At the HSE06@PBE level, rhombohedral BiSbS$_3$ (R3m) shows a computed smallest direct gap of 0.814 eV.

At the GGA-PBE level, the neutral point defect Te$_{S}$ in a sheet of MoSTe (36-site supercell) shows a height between the outermost atoms of 3.831 Å, a mean outward shift of the defect site's first shell of neighbours of 0.036 Å and a largest shift of a host atom of 0.141 Å.

According to PET-MAD-S 1.6 (machine-learned potential), tetragonal YThN$_2$ (P4/mmm) has a volume of 16.0 Å³ per atom.

According to PW91, rhombohedral KCuNb$_2$O$_6$ (R32) (remark: doubtful: it includes the strain energy of another functional's geometry) has an energy of formation of -2.20 eV per atom.

According to HSEsol, the point defect Mo$_{Ta}$ in orthorhombic TaNbO$_5$ (Pmc2$_1$) (site fraction 1/4) has a computed widest gap near the Fermi level of 2.294 eV, a computed gap between filled and empty levels of 1.069 eV, a net spin moment of the cell of 0.999 μB and a largest spin moment on one atom of 0.730 μB.

At the SevenNet-l3i5 (machine-learned potential) level, the neutral point defect V$_{As}$ (site 2 of 2) in trigonal Al$_2$PAs (P3m1) (supercell size: 32 atoms, reference: pure elements) shows a defect formation energy of 3.49 eV.

At the GGA-PBE level, reidite (zirconium orthosilicate) (remark: doubtful: it includes the strain energy of another functional's geometry) shows an energy of formation of -3.06 eV per atom. Experimentally, ZrSiO4 (tetragonal, I41/amd) has a formation enthalpy of -1990 kJ/mol.

At the r²SCAN level, the (110) facet of CaF2-type cobalt disilicide (5.6 Å slab) shows a surface energy of 1.92 J/m².